Q: What does r2SCAN+rVV10 give for HfTeS (space group P3m1)?
A: The net magnetic moment μ is 0.00 μB per atom.

Task: estimate the r²SCAN result for Sr2GaIrO6 (space group C2/m) (remark: the magnetic order is undecided).
Answer: net magnetic moment μ 0.20 μB per atom